Calculated properties

[LDA] O-doped layered hexagonal AlN, held flat, with O on 6.25% of anion sites and 2.08% of cation sites vacant for compensation, clamped to the wurtzite phase's (0001) plane at +2% biaxial strain, Al47N45O3 cell (remark: not checked against measurements): energy relative to the wurtzite film = 228.4 meV per formula unit
[LDA] GaN in the flat-layer P6_3/mmc-type hexagonal structure (planarity imposed), with Mg on 16.7% and Zr on 16.7% of cation sites, clamped to the wurtzite phase's (0001) plane at 0% biaxial strain, one quasi-random Ga32Mg8Zr8N48 cell (remark: not checked against measurements): energy relative to the wurtzite film = 325.9 meV per formula unit
[r2SCAN+rVV10] layered hexagonal (held flat) AlN with Zn on 16.7% of the cation sites and Si on 16.7% of the cation sites, clamped to the wurtzite phase's (0001) plane at +2% biaxial strain, one quasi-random Al32Zn8Si8N48 cell (remark: not checked against measurements): energy relative to the wurtzite film = 382.0 meV per formula unit
[HSE06 on r2SCAN+rVV10 geometries] GaN in the flat-layer P6_3/mmc-type hexagonal structure (planarity imposed), 33.3% of cation sites occupied by Gd, clamped to the wurtzite phase's (0001) plane at +1% biaxial strain, one quasi-random Ga32Gd16N48 cell (remark: not checked against measurements): energy relative to the wurtzite film = 320.2 meV per formula unit
[PBEsol] AlN in the flat-layer P6_3/mmc-type hexagonal structure (planarity imposed), with Mg on 8.33% and Hf on 8.33% of cation sites, clamped to the wurtzite phase's (0001) plane at +2% biaxial strain, one quasi-random Al40Mg4Hf4N48 cell (remark: not checked against measurements): energy relative to the wurtzite film = 161.8 meV per formula unit
[PBEsol] layered hexagonal (held flat) AlN with Mg on 16.7% of the cation sites and Zr on 16.7% of the cation sites, clamped to the wurtzite phase's (0001) plane at 0% biaxial strain, one quasi-random Al32Mg8Zr8N48 cell (remark: not checked against measurements): energy relative to the wurtzite film = 218.3 meV per formula unit
[r2SCAN+rVV10] layered hexagonal (held flat) AlN with Zr on 6.25% of the cation sites and compensating vacancies on 2.08% of the cation sites, clamped to the wurtzite phase's (0001) plane at -2% biaxial strain, one quasi-random Al44Zr3N48 cell (remark: not checked against measurements): energy relative to the wurtzite film = 471.9 meV per formula unit
[PBEsol] GaN in the flat-layer P6_3/mmc-type hexagonal structure (planarity imposed), with Zn on 16.7% and Hf on 16.7% of cation sites, clamped to the wurtzite phase's (0001) plane at 0% biaxial strain, one quasi-random Ga32Zn8Hf8N48 cell (remark: not checked against measurements): energy relative to the wurtzite film = 353.0 meV per formula unit
[HSE06 on r2SCAN+rVV10 geometries] GaN in the flat-layer P6_3/mmc-type hexagonal structure (planarity imposed), with Mg on 8.33% and Hf on 8.33% of cation sites, clamped to the wurtzite phase's (0001) plane at 0% biaxial strain, one quasi-random Ga40Mg4Hf4N48 cell (remark: not checked against measurements): energy relative to the wurtzite film = 443.1 meV per formula unit
[r2SCAN] AlN in the flat-layer P6_3/mmc-type hexagonal structure (planarity imposed), with Ca on 8.33% and Ti on 8.33% of cation sites, clamped to the wurtzite phase's (0001) plane at +1% biaxial strain, one quasi-random Al40Ca4Ti4N48 cell (remark: not checked against measurements): energy relative to the wurtzite film = 304.6 meV per formula unit
[LDA] layered hexagonal (held flat) ZnO with Cd on 25% of the cation sites, clamped to the wurtzite phase's (0001) plane at +2% biaxial strain, one quasi-random Zn36Cd12O48 cell (remark: not checked against measurements): energy relative to the wurtzite film = 152.2 meV per formula unit
[LDA] AlN in the flat-layer P6_3/mmc-type hexagonal structure (planarity imposed), with Ca on 16.7% and Hf on 16.7% of cation sites, clamped to the wurtzite phase's (0001) plane at +2% biaxial strain, one quasi-random Al32Ca8Hf8N48 cell (remark: not checked against measurements): energy relative to the wurtzite film = 155.9 meV per formula unit
[HSE06 on r2SCAN+rVV10 geometries] AlN in the flat-layer P6_3/mmc-type hexagonal structure (planarity imposed), with Zn on 8.33% and Zr on 8.33% of cation sites, clamped to the wurtzite phase's (0001) plane at 0% biaxial strain, one quasi-random Al40Zn4Zr4N48 cell (remark: not checked against measurements): energy relative to the wurtzite film = 352.7 meV per formula unit
[r2SCAN] AlN in the flat-layer P6_3/mmc-type hexagonal structure (planarity imposed), 8.33% of cation sites occupied by Y, clamped to the wurtzite phase's (0001) plane at +3% biaxial strain, one quasi-random Al44Y4N48 cell (remark: not checked against measurements): energy relative to the wurtzite film = 215.7 meV per formula unit
[r2SCAN+rVV10] GaN in the flat-layer P6_3/mmc-type hexagonal structure (planarity imposed), with Zn on 16.7% and Ti on 16.7% of cation sites, clamped to the wurtzite phase's (0001) plane at 0% biaxial strain, one quasi-random Ga32Zn8Ti8N48 cell (remark: not checked against measurements): energy relative to the wurtzite film = 409.0 meV per formula unit
[LDA] layered hexagonal (held flat) ZnO with Be on 8.33% of the cation sites, clamped to the wurtzite phase's (0001) plane at -2% biaxial strain, one quasi-random Zn44Be4O48 cell (remark: not checked against measurements): energy relative to the wurtzite film = 341.8 meV per formula unit